Within r²SCAN+rVV10, the band of the Si-Cl stretch of Cl bonded to Si (one mode per cell) at the reacting site after the step O-H* + SiMe3Cl → O-SiMe2Cl* + CH4 on α-cristobalite SiO2(101) with 4.9 single silanols per nm² (1.6 nm² cell) (remark: not checked against measurements; the product may have lower forms; less sure, as it couples to atoms that were held) is found to have an infrared intensity per cell for polarization perpendicular to the surface of 10 km/mol.